DFT results

We ran r2SCAN meta-GGA on monoclinic Y6P5Br [C2/m, #12] and found that its D(EF) is 0.27 per eV per atom.

We ran r2SCAN+rVV10 on monoclinic TiSbS4 [C2/m, #12] and found that its D(EF) is 0.34 per eV per atom.

We ran r2SCAN meta-GGA on tetragonal RhGeO4 [I41md, #109] and found that its D(EF) is 0.13 per eV per atom.

When orthorhombic Sc2Zr [Cmcm, #63] is calculated with r2SCAN meta-GGA, the D(EF) is 1.24 per eV per atom.

When CaMgCu [Cmcm] is calculated with r2SCAN meta-GGA, the D(EF) is 0.51 per eV per atom.

When orthorhombic TaNb6W5 [Immm, #71] is calculated with r2SCAN meta-GGA, the D(EF) is 0.82 per eV per atom.

When trigonal SrMgCo2Ge2 [P-3m1, #164] is calculated with r2SCAN meta-GGA, the D(EF) is 0.50 per eV per atom.

We ran r2SCAN meta-GGA on orthorhombic Zr3Rh4Cu [Pmmm, #47] and found that its D(EF) is 0.34 per eV per atom.

When orthorhombic Ba2RhPtIn6 [Immm, #71] is calculated with r2SCAN meta-GGA, the D(EF) is 0.34 per eV per atom.

When orthorhombic Sc5Pd6Cu [Immm, #71] is calculated with r2SCAN meta-GGA, the D(EF) is 0.60 per eV per atom.

When tetragonal Ca2AgAl7 [P-4m2, #115] is calculated with r2SCAN meta-GGA, the D(EF) is 0.22 per eV per atom.

When tetragonal CaCuN [P4/mmm, #123] is calculated with r2SCAN meta-GGA, the D(EF) is 0.15 per eV per atom.

When cubic Zr6AuBi [Pm-3, #200] is calculated with r2SCAN meta-GGA, the D(EF) is 0.62 per eV per atom.

We ran r2SCAN meta-GGA on hexagonal Y3Sc [P-6m2, #187] and found that its D(EF) is 0.79 per eV per atom.

We ran r2SCAN meta-GGA on orthorhombic ordered LaGe1.5Si0.5 [Pmm2, #25] and found that its D(EF) is 0.54 per eV per atom.

When tetragonal La2Pt4Al3Ge [P-4m2, #115] is calculated with r2SCAN meta-GGA, the D(EF) is 0.53 per eV per atom.